Mo₂ScV in #10 by PBEsol → lowest q = 0 optical phonon frequency ν_opt (minus sign if imaginary) 125.5 cm⁻¹
Ge₅Se₆Sn in #6 by PET-MAD-S 1.6 (machine-learned potential) → lowest q = 0 optical phonon frequency ν_opt (minus sign if imaginary) 45.42 cm⁻¹
ordered Ge₀.₅Sn₀.₅O₂ in #14, under biaxial strain of +0.8% in the (001) plane by PET-MAD-S 1.6 (machine-learned potential) → lowest q = 0 optical phonon frequency ν_opt (minus sign if imaginary) 139.8 cm⁻¹
AsAuCa₂ in #225 by r²SCAN → lowest q = 0 optical phonon frequency ν_opt (minus sign if imaginary) 68.53 cm⁻¹
CuAu-ordered GaSb₀.₅As₀.₅ in #115, under biaxial strain of +0.5% in the (001) plane by PBE → lowest q = 0 optical phonon frequency ν_opt (minus sign if imaginary) 61.17 cm⁻¹
CdZnSeTe in R3m, -3.6% biaxial strain in the (10-10) plane by PBE → lowest q = 0 optical phonon frequency ν_opt (minus sign if imaginary) 33.40 cm⁻¹
InGaSe2 in P63mc, -1.5% biaxial strain in the (0001) plane, other dimensions held by PBE+D3(BJ) → lowest q = 0 optical phonon frequency ν_opt (minus sign if imaginary) 19.47 cm⁻¹
2H-S₂W in #194 by LDA → lowest q = 0 optical phonon frequency ν_opt (minus sign if imaginary) 28.37 cm⁻¹